With DFT (PBEsol), we obtain for orthorhombic Hf4CN3 (Pmmm) a volume of 11.6 Å³ per atom.
With r²SCAN+rVV10, we obtain for Ba8AgP5 (I-4) a volume of 33.5 Å³ per atom.
With r2SCAN meta-GGA, we obtain for cubic Ac4Si3 (I-43d) a volume of 33.1 Å³ per atom.
With r²SCAN+rVV10, we obtain for Sr2HgS3 (I4/mmm) a volume of 25.2 Å³ per atom.